First-principles data

Formula  Symmetry  Theory  Remark  Energy of formation [eV per atom]  experiment
Zn2MgO3  Immm  HSE06  -  -1.88  -
Sc6Mg2N  Fm-3m  GGA-PBEsol  -  -0.47  -
RhZr3Si3Ge2  P-62m  r²SCAN+SOC  doubtful: it includes the strain energy of another functional's geometry  -0.55  -
SnMg2Se4  I-42m  GGA-PBEsol  -  -0.79  -
ScPtAu  I4mm  HSE06  doubtful: it includes the strain energy of another functional's geometry  -1.02  -
Zn2Sc  Fd-3m  LDA  doubtful: it includes the strain energy of another functional's geometry  -0.36  -
PbGe5P6  Cm  r²SCAN+D3(BJ)  -  0.08  -
MgBeSe2  I-42d  r²SCAN  -  -1.16  -
Sn3Mg4GeP8  P1  HSE06  doubtful: two programs disagree under PBEsol  -0.38  -
BAlPSb  R3m  LDA  -  -0.11  -
BaB2SiSe6  P1  GGA-PBEsol  -  -0.66  -
Ga2SbSe  R-3m  GGA-PBEsol  -  -0.16  -
IO2F  Cc  SevenNet-0+D3(BJ) (machine-learned potential)  -  -0.85  -
Cu6AgGe  P-6m2  MACE-MPA-0 (machine-learned potential)  -  0.04  -
Ti2HfSe6  R-3  r²SCAN+D3(BJ)  -  -1.37  -
SnBa2I6  C2/m  MS2  doubtful: it includes the strain energy of another functional's geometry  -1.53  -
Sn3SiGe3C3  Cm  HSE06  -  0.61  -
AlAu  Pm-3m  LDA  -  -0.30  AlAu (phase not stated): formation enthalpy -18.5 kcal/mol (298 K)
Cu2TiSb  P4/mmm  LDA  -  -0.16  -
SrCaN4  C2  optB88-vdW  doubtful: it includes the strain energy of another functional's geometry  -0.74  -
NiIrSi2  Pmn2_1  vdW-DF  doubtful: it includes the strain energy of another functional's geometry  -0.44  -
Mg2Si2PSbAs2  C2  SevenNet-l3i5 (machine-learned potential)  -  -0.25  -
LiHg2TlSe2S2  C2  GAM  -  -0.25  -
BClBrI  P21/m  LDA  doubtful: it includes the strain energy of another functional's geometry  -0.69  -
BaLaScHfO6  R3  GGA-PBEsol  -  -3.39  -
WFeB4  Immm  PET-OMat-S (machine-learned potential)  -  -0.10  -
SnBe2GeP2As2  C2  r²SCAN+rVV10  doubtful: it includes the strain energy of another functional's geometry  -0.27  -
CdSnS2  R-3m  GGA-PBEsol  -  -0.51  -
NbCrBa2O6  Fm-3m  r²SCAN  not the ground state  -3.05  -
MoTi2B2  P4/mbm  HSE06  -  -0.75  -
In7NP6  R3m  GGA-PBEsol  -  -0.10  -
In3Al2P4Sb  R3m  SevenNet-l3i5 (machine-learned potential)  -  -0.29  -